Simulation summary

Chevrel phase CaMo6S8, (01-12) slab by r2SCAN -> γ_surf 0.6 J/m2
GeAs4Te7 (space group P-3m1), (10-14) surface by r²SCAN+rVV10 -> γ_surf 0.4 J/m2
B27 YCu, (001) slab by r2SCAN -> γ_surf 1.2 J/m2
TcAl4 (space group Cm), (010) slab by r2SCAN -> γ_surf 1.6 J/m2
LaNi4B (space group P6/mmm), (11-22) slab, spin polarization neglected by r²SCAN+rVV10 -> γ_surf 2.0 J/m2
SrCu4Sn2 (space group I4/mcm), (110) surface by PBEsol -> γ_surf 1.0 J/m2
Pr3HoO6 (space group Ia-3), (110) slab by r2SCAN -> γ_surf 1.1 J/m2
KCu2VS4 (space group Ama2), (010) slab by r2SCAN -> γ_surf 0.1 J/m2